Formula & Space group & Case & Functional & Result \\
\hline
Ag$_{3}$Pd$_{3}$Mn$_{2}$ & I4mm, no. 107 & - & PBE & cell length a 3.997 Å; c 16.10 Å; theoretical density 9.717 g/cm³; ⟨d$_{NN}$⟩ 2.769 Å; shortest Mn–X distance (X in the first shell) 2.718 Å; maximum first-shell bond length around manganese 2.980 Å \\
Ni$_{4}$PtCoFe$_{2}$ & Pmm2, no. 25 & +4.5% uniaxial strain along [010], other dimensions held & MACE-MPA-0 (machine-learned potential) & E(ε) − E(0) 20.95 meV atom⁻¹; uniaxial stress σ (positive in tension) 12.05 GPa \\
SnSi$_{4}$Ge$_{5}$ & I-4m2, no. 119 & - & PBE & E$_{form}$ 0.06 eV/atom \\
Si3CGe2 & Imm2 & +1% uniaxial strain along [010] & PBE & density of electronic states g(E) within roughly 0.2 eV on either side of the Fermi level 0.084 states/eV per atom; E(ε) − E(0) 0.979 meV atom⁻¹; uniaxial stress σ (positive in tension) 1.888 GPa \\
Sc2AlGa2N5 & R3m & - & PBEsol & m$_{h}$* (harmonic average over directions) 0.659 m₀ \\
TiPtSi4 & F222 & at 20 GPa & PBEsol & cell volume per atom 12.7 Å³ per atom \\
InCo$_{4}$Fe$_{2}$Sb & R-3m, no. 166 & +4.5% shear strain between [11-20] and [1-100] & PBE & total magnetic moment per atom 1.41 μB/atom \\
TiZrSi$_{2}$ & Pmc2$_{1}$, no. 26 & - & PET-OMat-S (machine-learned potential) & bulk modulus B$_{0}$ 140 GPa \\